- CrAgP2S6 in #13: r²SCAN+rVV10 mean on site force constant (Ag) 26 N/m, mean on site force constant (Cr) 186 N/m, mean on site force constant (P) 376 N/m, mean on site force constant (S) 161 N/m
- CdYCsSe3 in #63: r²SCAN+rVV10 mean on site force constant (Cs) 26 N/m, mean on site force constant (Y) 104 N/m, mean on site force constant (Cd) 106 N/m, mean on site force constant (Se) 94 N/m
- PtRb2Se2 in #71: r²SCAN+rVV10 mean on site force constant (Rb) 34 N/m, mean on site force constant (Pt) 195 N/m, mean on site force constant (Se) 122 N/m
- SnInCo2O6 in #146: r²SCAN+U mean on site force constant (Co) 304 N/m, mean on site force constant (In) 261 N/m, mean on site force constant (Sn) 413 N/m, mean on site force constant (O) 220 N/m
- WY2O6 in #136: r²SCAN mean on site force constant (Y) 221 N/m, mean on site force constant (W) 573 N/m, mean on site force constant (O) 206 N/m
- NaGaCl4 in P212121: r²SCAN+rVV10 mean on site force constant (Na) 22 N/m, mean on site force constant (Ga) 240 N/m, mean on site force constant (Cl) 89 N/m
- Pd2La2O5 in #84: r²SCAN mean on site force constant (La) 180 N/m, mean on site force constant (Pd) 329 N/m, mean on site force constant (O) 171 N/m
- OsGd3O7 in #38: r²SCAN mean on site force constant (Gd) 198 N/m, mean on site force constant (Os) 625 N/m, mean on site force constant (O) 187 N/m
- Li7SbO6 in #146: r²SCAN mean on site force constant (Li) 87 N/m, mean on site force constant (Sb) 610 N/m, mean on site force constant (O) 195 N/m
- VNaSi2O6 pyroxene: r²SCAN+U mean on site force constant (Na) 63 N/m, mean on site force constant (V) 327 N/m, mean on site force constant (Si) 728 N/m, mean on site force constant (O) 334 N/m
- Mn2TiTe6 in C2/m: r²SCAN+rVV10 mean on site force constant (Mn) 120 N/m, mean on site force constant (Ti) 91 N/m, mean on site force constant (Te) 83 N/m
- AgCsTeS3 in #14: r²SCAN+rVV10 mean on site force constant (Cs) 29 N/m, mean on site force constant (Ag) 42 N/m, mean on site force constant (Te) 208 N/m, mean on site force constant (S) 100 N/m
- CuIrSiS4 in Imma: r²SCAN mean on site force constant (Cu) 73 N/m, mean on site force constant (Ir) 388 N/m, mean on site force constant (Si) 193 N/m, mean on site force constant (S) 208 N/m
- Pb3Na6P4S16 in #160: r²SCAN mean on site force constant (Na) 25 N/m, mean on site force constant (Pb) 64 N/m, mean on site force constant (P) 362 N/m, mean on site force constant (S) 135 N/m
- CaMgAsO4F in #15: r²SCAN mean on site force constant (Ca) 115 N/m, mean on site force constant (Mg) 195 N/m, mean on site force constant (As) 815 N/m, mean on site force constant (O) 262 N/m, mean on site force constant (F) 149 N/m
- GeNb3S6 in P63/mcm: r²SCAN mean on site force constant (Ge) 33 N/m, mean on site force constant (Nb) 290 N/m, mean on site force constant (S) 168 N/m
- ordered Cs1.5Na0.5CrO4 in #164: r²SCAN mean on site force constant (Cs) 42 N/m, mean on site force constant (Na) 29 N/m, mean on site force constant (Cr) 1005 N/m, mean on site force constant (O) 250 N/m
- RhSbTe in #198: r²SCAN mean on site force constant (Rh) 201 N/m, mean on site force constant (Sb) 170 N/m, mean on site force constant (Te) 168 N/m
- CrTeSe4 in #12: r²SCAN+rVV10 mean on site force constant (Cr) 161 N/m, mean on site force constant (Te) 146 N/m, mean on site force constant (Se) 97 N/m
- Rb2W3O12Te in #159: r²SCAN mean on site force constant (Rb) 21 N/m, mean on site force constant (W) 734 N/m, mean on site force constant (Te) 484 N/m, mean on site force constant (O) 255 N/m
- Ca6MnO8 in Fm-3m: r²SCAN+U mean on site force constant (Ca) 156 N/m, mean on site force constant (Mn) 368 N/m, mean on site force constant (O) 151 N/m
- CsTbCdSe3 in Cmcm: r²SCAN+rVV10 mean on site force constant (Cs) 26 N/m, mean on site force constant (Tb) 104 N/m, mean on site force constant (Cd) 105 N/m, mean on site force constant (Se) 94 N/m
- Mn3Fe2Ge3 in P63/mcm: r²SCAN mean on site force constant (Mn) 107 N/m, mean on site force constant (Fe) 147 N/m, mean on site force constant (Ge) 166 N/m
- Au2Sr3 in #148: r²SCAN mean on site force constant (Sr) 47 N/m, mean on site force constant (Au) 36 N/m
- HoP5 in #11: r²SCAN mean on site force constant (Ho) 126 N/m, mean on site force constant (P) 203 N/m
- SmRuAsO in P4/nmm: r²SCAN mean on site force constant (Sm) 177 N/m, mean on site force constant (Ru) 236 N/m, mean on site force constant (As) 207 N/m, mean on site force constant (O) 162 N/m
- Ni8GeSi7 in P-1: r²SCAN mean on site force constant (Ni) 172 N/m, mean on site force constant (Ge) 177 N/m, mean on site force constant (Si) 169 N/m
- NiTm2BaO5 in #71: r²SCAN+U mean on site force constant (Ba) 94 N/m, mean on site force constant (Tm) 248 N/m, mean on site force constant (Ni) 271 N/m, mean on site force constant (O) 165 N/m
- GaAuS2 in #166: r²SCAN mean on site force constant (Au) 117 N/m, mean on site force constant (Ga) 116 N/m, mean on site force constant (S) 176 N/m
- c-BAs: r²SCAN mean on site force constant (B) 268 N/m, mean on site force constant (As) 321 N/m
- HoCsS2 in #166: r²SCAN+rVV10 mean on site force constant (Cs) 38 N/m, mean on site force constant (Ho) 134 N/m, mean on site force constant (S) 97 N/m
- AgCu4As3O12 in #15: r²SCAN mean on site force constant (Ag) 45 N/m, mean on site force constant (Cu) 207 N/m, mean on site force constant (As) 706 N/m, mean on site force constant (O) 256 N/m